PdPt2Zn in Cmmm by r²SCAN => formation energy from the elements -0.35 eV atom⁻¹
copper niobium selenide (Cu$_3$NbSe$_4$) in No. 121 by vdW-DF-cx => formation energy from the elements -0.39 eV atom⁻¹
Bi$_2$Hf$_2$S$_7$ in No. 164 by r²SCAN+rVV10 => formation energy from the elements -1.12 eV atom⁻¹
B$_7$CaLiSi in No. 26 by r²SCAN => formation energy from the elements -0.28 eV atom⁻¹
Rb2LiAlF6 in #225 by HSE => formation energy from the elements -3.29 eV atom⁻¹
BaFe$_2$O$_6$Y in No. 7 by r²SCAN => formation energy from the elements -2.47 eV atom⁻¹
MgZn2AlN3 in P2/m by r²SCAN => formation energy from the elements -0.67 eV atom⁻¹
Al$_5$Ge$_2$Ti$_3$ in No. 139 by r²SCAN => formation energy from the elements -0.41 eV atom⁻¹
CuPS$_3$ in No. 20 by r²SCANh => formation energy from the elements -0.33 eV atom⁻¹
CaMn$_2$Ni$_3$ in No. 191 by r²SCAN => formation energy from the elements -0.14 eV atom⁻¹
tetragonal silver(II) oxide by r²SCAN => formation energy from the elements -0.15 eV atom⁻¹ [observed: Ag2O2 (P21/c): formation enthalpy -5.8 kcal/mol (298 K)]
potassium hexachloroniobate(V) (KNbCl$_6$) in No. 216 by r²SCAN+rVV10 => formation energy from the elements -1.77 eV atom⁻¹